DFT results

the surface reaction SiH$_{3}$Cl* → SiH$_{3}$* + Cl* on silicon-terminated tetragonal MoSi$_{2}$(112) precovered with 1.8 C$_{6}$H$_{6}$/nm² (1.65 nm² cell) was studied in rev-vdW-DF2, where its Si-Cl distance in the transition state (breaking bond) equals 2.34 Å, its magnitude of the transition state's imaginary frequency (rigid slab) equals 174 cm-1, its net Bader charge on the adsorbate in the transition state equals -0.26 e and its zero-point correction to the forward barrier equals -0.03 eV.
the reaction SiCl$_{4}$* → SiCl$_{3}$* + Cl* on Si-terminated CoSi$_{2}$(111) precovered with 0.7 iPr-dad per nm² (1.49 nm² cell, iPr-dad: 1,4-diisopropyl-1,4-diazabutadiene) was studied in rev-vdW-DF2, where its Si-Cl distance in the transition state (breaking bond) equals 2.20 Å, its magnitude of the transition state's imaginary frequency (rigid slab) equals 69 cm-1, its net Bader charge on the adsorbate in the transition state equals -0.56 e and its zero-point correction to the forward barrier equals -0.04 eV.